perovskite KNbO3, stress-free, space group R3m, pseudocubic axes a ≤ b ≤ c / DFT-PBEsol (remark: not checked against measurements; one mode may be slightly unstable) / mean polar displacement of Nb along a 0.103 Å / mean polar displacement of Nb along b 0.103 Å / mean polar displacement of Nb along c 0.103 Å